DFT results

Ag5Si (space group P-62m)
functional: SCAN
density of states N(E) averaged over approximately EF ± 0.2 eV: 0.337 states/eV per atom

Pd8Li (space group I4/mmm)
functional: PBEsol+SOC
density of states N(E) averaged over approximately EF ± 0.2 eV: 1.347 states/eV per atom

TiAg (space group P4/mmm)
functional: rev-vdW-DF2
density of states N(E) averaged over approximately EF ± 0.2 eV: 1.218 states/eV per atom
avg. Fermi velocity vF: 3.865 10⁵ m/s
modulus of rigidity (Hill average): 37.23 GPa
modulus of elasticity (Hill average): 101.2 GPa
single-crystal elastic constant C11: 150.9 GPa
single-crystal elastic constant C12: 105.3 GPa

MgMnCu2N (space group P4/mmm)
functional: PBEsol
remark: not the ground state
density of states N(E) averaged over approximately EF ± 0.2 eV: 0.398 states/eV per atom
electron spin polarization in an energy window around EF: -31.27 %
maximum spin magnetic moment on a single atom: 2.598 Bohr magnetons
magnetocrystalline anisotropy K per atom (K > 0 for an easy axis): -0.049 meV per atom
uniaxial magnetocrystalline anisotropy constant Ku (positive for easy axis): -0.664 MJ/m³
M_orb for the most magnetic atomic species: 0.030 Bohr magnetons

Y5LiIn4 (space group P4/mmm), +0.8% uniaxial strain along [100]
functional: r2SCAN
density of states N(E) averaged over approximately EF ± 0.2 eV: 0.662 states/eV per atom
total energy per atom referenced to zero strain: 0.211 meV per atom
axial stress under uniaxial loading (tensile positive): 0.201 GPa

CoNiAgCu (space group Pmm2)
functional: LDA
density of states N(E) averaged over approximately EF ± 0.2 eV: 1.226 states/eV per atom
avg. Fermi velocity vF: 2.309 10⁵ m/s
electron spin polarization in an energy window around EF: -69.81 %
maximum spin magnetic moment on a single atom: 1.612 Bohr magnetons

CaLaInSn (space group Amm2)
functional: HSE06
density of states N(E) averaged over approximately EF ± 0.2 eV: 0.441 states/eV per atom
avg. Fermi velocity vF: 3.959 10⁵ m/s
modulus of rigidity (Hill average): 27.93 GPa
modulus of elasticity (Hill average): 69.94 GPa
polycrystalline Poisson's ratio ν (Hill average): 0.252
longitudinal acoustic velocity (polycrystalline average): 3.953 km s⁻¹

YAu2Sn2 (space group P4/nmm)
functional: AM05
density of states N(E) averaged over approximately EF ± 0.2 eV: 0.315 states/eV per atom

VNbWRu3 (space group P4mm)
functional: optB88-vdW
density of states N(E) averaged over approximately EF ± 0.2 eV: 0.966 states/eV per atom

Ta2MoGe2Si4 (space group C2)
functional: r2SCAN
density of states N(E) averaged over approximately EF ± 0.2 eV: 0.288 states/eV per atom

MnFeNi4Ga2 (space group P4/mmm)
functional: MGGAC
density of states N(E) averaged over approximately EF ± 0.2 eV: 0.307 states/eV per atom
electron spin polarization in an energy window around EF: 6.64 %
maximum spin magnetic moment on a single atom: 3.795 Bohr magnetons

Zr2TiGe2 (space group P4/mbm)
functional: OFR2
density of states N(E) averaged over approximately EF ± 0.2 eV: 0.975 states/eV per atom

Ti2Ta3Hf3 (space group Immm)
functional: PBEsol
density of states N(E) averaged over approximately EF ± 0.2 eV: 1.794 states/eV per atom

PbSiGe6 (space group I-4)
functional: WC
density of states N(E) averaged over approximately EF ± 0.2 eV: 0.028 states/eV per atom

A15 Nb3Ge (space group Pm-3n), -0.5% biaxial strain in the (111) plane
functional: MS2
remark: doubtful: the cells may differ in a second way, such as a distortion that only some of them made, so their differences needn't come from the stated change
density of states N(E) averaged over approximately EF ± 0.2 eV: 1.326 states/eV per atom

L12 TiRh3, +5.4% shear strain between [110] and [001]
functional: HSE06
density of states N(E) averaged over approximately EF ± 0.2 eV: 0.551 states/eV per atom
avg. Fermi velocity vF: 6.132 10⁵ m/s
total energy per atom referenced to zero strain: 23.89 meV per atom
shear stress σs: 10.33 GPa

Rh8Co (space group I4/mmm), at 4 GPa
functional: PBEsol
density of states N(E) averaged over approximately EF ± 0.2 eV: 1.422 states/eV per atom
electron spin polarization in an energy window around EF: 10.39 %

HfMoWN3 (space group Imm2), at 7.5 GPa
functional: PBEsol
density of states N(E) averaged over approximately EF ± 0.2 eV: 0.472 states/eV per atom

HfSi (space group Fm-3m)
functional: PBEsol
density of states N(E) averaged over approximately EF ± 0.2 eV: 0.278 states/eV per atom
avg. Fermi velocity vF: 4.311 10⁵ m/s
modulus of rigidity (Hill average): 46.44 GPa
modulus of elasticity (Hill average): 124.3 GPa
ΔE relative to Pnma: 299.2 meV per atom
polycrystalline Poisson's ratio ν (Hill average): 0.338

In2Te (space group P63/mmc), on the lattice of In2Se
functional: LDA+SOC
density of states N(E) averaged over approximately EF ± 0.2 eV: 0.412 states/eV per atom

hcp Lu, +1.5% uniaxial strain along [11-20]
functional: r2SCAN
density of states N(E) averaged over approximately EF ± 0.2 eV: 1.645 states/eV per atom
avg. Fermi velocity vF: 3.044 10⁵ m/s
total energy per atom referenced to zero strain: 1.675 meV per atom
axial stress under uniaxial loading (tensile positive): 1.174 GPa

Sn5Pb2Si3 (space group Imm2), +1% biaxial strain in the (001) plane
functional: PBEsol
density of states N(E) averaged over approximately EF ± 0.2 eV: 0.178 states/eV per atom
total energy per atom referenced to zero strain: 1.114 meV per atom
mean biaxial stress (tension positive): 0.588 GPa

PdTaNbTe6 (space group Cm)
functional: rev-vdW-DF2
density of states N(E) averaged over approximately EF ± 0.2 eV: 0.285 states/eV per atom

Ru2CoCu5 (space group P3m1)
functional: r²SCAN+rVV10
density of states N(E) averaged over approximately EF ± 0.2 eV: 0.622 states/eV per atom
electron spin polarization in an energy window around EF: 8.06 %
maximum spin magnetic moment on a single atom: 1.897 Bohr magnetons

Bi2RuAlO6 (space group R-3), +1% biaxial strain in the (0001) plane
functional: r2SCAN
density of states N(E) averaged over approximately EF ± 0.2 eV: 0.422 states/eV per atom
electron spin polarization in an energy window around EF: -99.95 %
maximum spin magnetic moment on a single atom: 0.756 Bohr magnetons
total energy per atom referenced to zero strain: 2.719 meV per atom
mean biaxial stress (tension positive): 3.970 GPa

Sr2ZrTaO6 (space group Fm-3m), -1.5% uniaxial strain along [110]
functional: HSE12s
density of states N(E) averaged over approximately EF ± 0.2 eV: 0.181 states/eV per atom

In2BSbAs2 (space group Imm2)
functional: PBEsol
density of states N(E) averaged over approximately EF ± 0.2 eV: 0.152 states/eV per atom

TaW7 (space group Immm)
functional: rev-vdW-DF2
density of states N(E) averaged over approximately EF ± 0.2 eV: 0.370 states/eV per atom

GeSi7C2 (space group R3m), -1.5% biaxial strain in the (11-20) plane
functional: vdW-DF3-opt2
density of states N(E) averaged over approximately EF ± 0.2 eV: 0.086 states/eV per atom

Hg3Sn2Se2Te3 (space group C2/m)
functional: PBEsol
density of states N(E) averaged over approximately EF ± 0.2 eV: 0.341 states/eV per atom
modulus of rigidity (Hill average): 18.33 GPa
modulus of elasticity (Hill average): 49.42 GPa
polycrystalline Poisson's ratio ν (Hill average): 0.348
longitudinal acoustic velocity (polycrystalline average): 3.023 km s⁻¹
polycrystalline transverse sound velocity: 1.460 km s⁻¹

Rh7Ag (space group Fm-3m), +2.4% biaxial strain in the (001) plane
functional: HSEsol
density of states N(E) averaged over approximately EF ± 0.2 eV: 0.873 states/eV per atom
total energy per atom referenced to zero strain: 16.23 meV per atom
mean biaxial stress (tension positive): 7.871 GPa

Ba2Cu2PAs (space group P-6m2), +3% biaxial strain in the (10-10) plane
functional: SCAN+rVV10
density of states N(E) averaged over approximately EF ± 0.2 eV: 0.134 states/eV per atom